Computed values

Q: What does GGA-PBEsol give for the band of the Ta-O stretch of OH bonded to Ta (mixed with the bend of OH bonded to Ta; the higher in wavenumber of 2 such; one mode per cell) at the reacting site before the step Ta-O-H* + HfCl4 → Ta-O-HfCl3* + HCl (earlier: TaCl5 binds at O-H and loses Cl as HCl, then H2O replaces the grafted group's Cl with OH, releasing HCl (four times)) on Q³ α-cristobalite SiO₂(101) surface (4.9 SiOH nm⁻²) (1.6 nm² cell) (remark: such values missed their lab check in r2SCAN+rVV10)?
A: The harmonic frequency is 743 cm-1.